DFT results

crystal, symmetry, system, method, ¹⁴N nuclear quadrupole coupling constant [MHz], spin density integrated over the atom's Voronoi cell [electrons]
wurtzite AlN, P63mc, "Ca on Al's site next to Zn on Al's site, charge -1, spin 1/2, about Cs symmetry, nucleus: N with 3 Al at 1.84 to 1.86 Å and 1 Zn at 1.99 Å, 3.08 Å from the atom with the most spin, mean of 2 alike", r2SCAN on HSE06 geometries, 0.71, 0.036